DFT results

Compound  Space group  System  Method  r_min(Cl–Mo), charge state q = 0 [angstrom]  off-centre displacement of the Cl atom at charge 0 [angstrom]
2H-MoTe2  P63/mmc  Cl dopant on a Te site (ClTe)  DD-RSH-CAM  2.43  0.26